{"compound": "Ca₂CoRuO₅", "space_group": "Cc, #9", "system": "double counting: fixed, kelvin: 600", "method": "PBEsol+DMFT at 600 K with a fixed double counting, paramagnetic", "paramagnetic DMFT band gap [eV]": 0.0, "largest dynamically screened local magnetic moment along a single axis in the paramagnetic phase (DMFT) [μ_B]": 2.7, "largest single-axis instantaneous local moment from dynamical mean-field theory [μ_B]": 2.79}
{"compound": "RbCu₃PdO₆", "space_group": "P-3m1, #164", "system": "double counting: following, kelvin: 600", "method": "PBEsol+DMFT at 600 K, paramagnetic", "paramagnetic DMFT band gap [eV]": 0.0, "mass enhancement m*/m from DFT+DMFT": 2.6, "coefficient of the T-linear electronic heat capacity per formula unit in DMFT [mJ/(mol K²)]": 49.3, "largest dynamically screened local magnetic moment along a single axis in the paramagnetic phase (DMFT) [μ_B]": 0.5, "largest single-axis instantaneous local moment from dynamical mean-field theory [μ_B]": 0.90}
{"compound": "YFe₂Co₃", "space_group": "P6/mmm, #191", "system": "double counting: fixed, kelvin: 1200", "method": "PBEsol+DMFT at 1200 K with a fixed double counting, paramagnetic", "paramagnetic DMFT band gap [eV]": 0.0, "mass enhancement m*/m from DFT+DMFT": 2.6, "coefficient of the T-linear electronic heat capacity per formula unit in DMFT [mJ/(mol K²)]": 123.6, "largest dynamically screened local magnetic moment along a single axis in the paramagnetic phase (DMFT) [μ_B]": 2.0, "largest single-axis instantaneous local moment from dynamical mean-field theory [μ_B]": 2.40}
{"compound": "Na₅Co₂S₅", "space_group": "I4mm, #107", "method": "PBEsol+DMFT at 600 K with a fixed double counting, paramagnetic", "paramagnetic DMFT band gap [eV]": 0.0, "mass enhancement m*/m from DFT+DMFT": 2.0, "coefficient of the T-linear electronic heat capacity per formula unit in DMFT [mJ/(mol K²)]": 32.1, "largest single-axis instantaneous local moment from dynamical mean-field theory [μ_B]": 1.79, "largest dynamically screened local magnetic moment along a single axis in the paramagnetic phase (DMFT) [μ_B]": 1.0}
{"compound": "RbBaFe₄P₄", "space_group": "P4/mmm, #123", "system": "double counting: fixed, kelvin: 600", "method": "PBEsol+DMFT at 600 K with a fixed double counting, paramagnetic", "paramagnetic DMFT band gap [eV]": 0.0, "mass enhancement m*/m from DFT+DMFT": 1.8, "coefficient of the T-linear electronic heat capacity per formula unit in DMFT [mJ/(mol K²)]": 38.1, "largest dynamically screened local magnetic moment along a single axis in the paramagnetic phase (DMFT) [μ_B]": 0.7, "largest single-axis instantaneous local moment from dynamical mean-field theory [μ_B]": 1.92}
{"compound": "NaCo₂CrS₄", "space_group": "R-3m, #166", "system": "double counting: following, kelvin: 600", "method": "PBEsol+DMFT at 600 K, paramagnetic", "paramagnetic DMFT band gap [eV]": 1.2, "largest dynamically screened local magnetic moment along a single axis in the paramagnetic phase (DMFT) [μ_B]": 3.2, "largest single-axis instantaneous local moment from dynamical mean-field theory [μ_B]": 3.38}
{"compound": "Ti₅GaSb₂", "space_group": "I4/mcm, #140", "method": "PBEsol+DMFT at 600 K with a fixed double counting, paramagnetic", "paramagnetic DMFT band gap [eV]": 0.0, "mass enhancement m*/m from DFT+DMFT": 1.2, "coefficient of the T-linear electronic heat capacity per formula unit in DMFT [mJ/(mol K²)]": 16.2, "largest single-axis instantaneous local moment from dynamical mean-field theory [μ_B]": 1.68, "largest dynamically screened local magnetic moment along a single axis in the paramagnetic phase (DMFT) [μ_B]": 0.2}
{"compound": "CoH", "space_group": "Fm-3m", "system": "j: 0.44, double counting: fixed, kelvin: 600", "method": "PBEsol+DMFT at 600 K with J = 0.44 eV and a fixed double counting, paramagnetic", "paramagnetic DMFT band gap [eV]": 0.0, "mass enhancement m*/m from DFT+DMFT": 1.8, "coefficient of the T-linear electronic heat capacity per formula unit in DMFT [mJ/(mol K²)]": 21.9, "largest dynamically screened local magnetic moment along a single axis in the paramagnetic phase (DMFT) [μ_B]": 0.5, "largest single-axis instantaneous local moment from dynamical mean-field theory [μ_B]": 1.41}